Zr3VCN (Imm2) was studied in HSE06, where its N(E) within ~0.2 eV of EF equals 0.343 states/eV per atom.
Within r2SCAN, Hf5Pd3 (P4/mmm) (on the lattice of Hf5Ni3) is found to have a minimum optical phonon frequency ω_min at the Γ point (imaginary modes negative) of 50.96 cm-1.